compound & symmetry & system & functional & remark & quadrupolar coupling constant χ of oxygen-17 [MHz] & Voronoi atomic spin population ρ [electrons] \\
\hline
monoclinic hafnium oxide & P2$_1$/c & carbon–vacancy defect pair (C$_{\mathrm{O}}$–V$_{\mathrm{O}}$), charge +1, spin 1/2, on the O site with 4 Hf at a mean 2.20 Å and the O site with 3 Hf at a mean 2.08 Å, about C1 symmetry, nucleus: O with 4 Hf at 2.14 to 2.26 Å, 2.59 Å from the atom with the most spin & r2SCAN on HSE06 geometries & this charge is never the stable one & 0.87 & 0.065 \\